Calculated properties

[r2SCAN+rVV10] dineodymium tritelluride (Nd2Te3) in Pnma, (100) slab, Te-terminated, with Nd and Te beneath, from the bulk band edges (remark: 4f levels left out): CBM depth below vacuum = 4.90 eV
[r2SCAN with HSE06 band edges] cobalt phosphoselenide (CoPSe) in Pbca, substitutional F on the Se site (remark: further charges may be stable): trap level Et − Ev (0/+) = 1.12 eV, trap depth Ec − Et (0/+) = 0.35 eV